r2SCAN with HSE06 band edges gives the point defect Cr<sub>Si</sub> in monoclinic KSi<sub>2</sub>P<sub>3</sub> (#15) (8f (0.22, 0.44, 0.63), growth conditions giving the lowest defect formation energy) (remark: further charges may be stable) a defect formation enthalpy with the Fermi energy at midgap of 1.51 eV.